Computed values

Sr2MgCu4Ge3 (P-4m2, #115) / r²SCAN / Sr 4d contribution to N(EF) in states per eV per Sr atom: 0.52 / Cu 3d contribution to N(EF) in states per eV per Cu atom: 0.13 / Ge 4s contribution to N(EF) in states per eV per Ge atom: 0.031 / Ge 4p contribution to N(EF) in states per eV per Ge atom: 0.53
Ta3NiC (Cmcm, #63) / r²SCAN / reflectance at a wavelength of 450 nm: 45 % / reflectance at a wavelength of 550 nm: 53 % / reflectance at a wavelength of 633 nm: 57 % / reflectance at a wavelength of 650 nm: 57 %
CuP2O6 (C2/c) / r²SCAN / elastic constant C46: 25.1 GPa
BaRh(SO4)2 (P-1) / r²SCAN / energy separation between the spin-up and spin-down valence band maxima: 0.06 eV / opposite-spin conduction band edge above the CBM: 0.14 eV
Mg3Ir4Si (I4/mmm, #139) / r²SCAN / small-sphere absorption in water over the 400–700 nm range: 18 μm²/μm³ / small-sphere absorption in water over the 700–1350 nm range: 9.3 μm²/μm³
Rb2AuH (Cmcm) / r²SCAN+rVV10 / 4p-projected electron count per Rb site in the occupied bands: 6.0 / rubidium 4p band centre (filled states only, valence band top at zero): -11.89 eV / 5d-projected electron count per Au site in the occupied bands: 9.9 / gold 5d band centre (filled states only, valence band top at zero): -3.17 eV / 1s-projected electron count per H site in the occupied bands: 1.6 / hydrogen 1s band centre (filled states only, valence band top at zero): -1.84 eV
YGaF6 (C2/m, #12) / r²SCAN+rVV10 / CBM effective mass: 0.62 m0
RbNp3O9 (Pm, #6) / r²SCAN / hole eff. mass (b direction): 1.4 m0 / hole mass 7° off [101]: 23 m0
BiMg2FeO6 (R3) / HSE06 / magnitude of the largest Fe magnetic moment within atomic spheres: 4.01 μ_B / magnitude of the largest O magnetic moment within atomic spheres: 0.11 μ_B
ZrTaCo2 (P21/m, #11) / r²SCAN / heat of formation: -0.18 eV per atom
CsTlPbBr6 (P312) / HSE06 / calculated smallest direct gap: 2.49 eV / calculated band gap with SOC: 2.14 eV / calculated smallest same-k valence-to-conduction gap with SOC: 2.41 eV
Y3IrGa5 (P-62m) / r²SCAN / modulus of elasticity in shear: 64.9 GPa / Young's modulus: 159 GPa / Poisson's ratio (μ): 0.22 / ρ: 7.57 g/cm³ / bulk modulus −V(∂P/∂V): 95.1 GPa / elastic anisotropy (universal index): 0.23